BiHf4AsP2(11-20) surface (P-6m2, #187), 5.6 Å thick layer by DFT-HSE06 => mean density of states in a window of roughly ±0.2 eV centred on E_F 0.216 states/eV per atom
Ir5Ti4Sc (P4/mmm, #123) by DFT-r2SCAN => mean density of states in a window of roughly ±0.2 eV centred on E_F 0.739 states/eV per atom
Ni2Se3(10-11) surface (R-3c, #167), 10.0 Å thick layer by DFT-PBEsol => mean density of states in a window of roughly ±0.2 eV centred on E_F 0.625 states/eV per atom
YZrZn2 (Fm-3m), (110) surface, 9.6 Å film by DFT-r2SCAN => mean density of states in a window of roughly ±0.2 eV centred on E_F 0.922 states/eV per atom